Simulation summary

formula	system	method	remark	result
thermal ALD of TiSi2 on Si-terminated C49-TiSi2(021) (axes a < c < b) from Ti(N(CH3)2)2Cl2, then SiH2I2	doses: 10 Pa for 2 s then 100 Pa for 10 s, with 5 s purges	a mean-field microkinetic model on r2SCAN+rVV10//rev-vdW-DF2 (worse than guessing on published processes)	this model missed its lab check; growth from the precursor alone may be false; the model has no sink for the precursor's carbon, so any that stays limits growth; some by-products' volatility is assumed; no growth of TiSi2, with solid Si3N4 favoured; that may be false, as this functional puts deposition too far uphill; not yet steady	net Si growth per cycle (200 °C) 0.0053 atoms/nm²; net Ti growth per cycle (200 °C) 0.00 atoms/nm²
thermal ALD of Ti5Si3 on Si/Ti-terminated Ti5Si3(0001) from TiCpCl3, then SiH4	doses: 10 Pa for 2 s then 100 Pa for 10 s, with 5 s purges	a mean-field microkinetic model on RPBE//rev-vdW-DF2 (worse than guessing on published processes)	this model missed its lab check; the model has no sink for the precursor's carbon, so any that stays limits growth; no growth of Ti5Si3; that may be false, as this functional puts deposition too far uphill	net Si growth per cycle (100 °C) 0.00 atoms/nm²; net Ti growth per cycle (100 °C) 0.00 atoms/nm²; net Si growth per cycle (200 °C) 0.065 atoms/nm²; net Ti growth per cycle (200 °C) 0.064 atoms/nm²